DFT results

Q: What does GGA-PBEsol give for cubic ScLa3N (No. 221) (remark: without LO-TO splitting)?
A: The ω_max(Γ) is 258 cm-1.

Task: estimate the GGA-PBEsol result for monoclinic ordered In0.5Al1.5O3 (No. 8) (under biaxial strain of +2.4% in the (010) plane, other dimensions fixed).
Answer: strain-induced change in total energy 14.30 meV/atom and direction-averaged in-plane stress σip (positive for tension) 8.846 GPa

Q: What does r²SCAN give for orthorhombic PdPt3 (No. 65) (remark: doubtful: it includes the strain energy of another functional's geometry)?
A: The formation energy from the elements is -0.01 eV per atom.

Q: What does revPBE give for tetragonal ordered In0.8Al0.2N (No. 139) (remark: without LO-TO splitting)?
A: The ω_max(Γ) is 693 cm-1.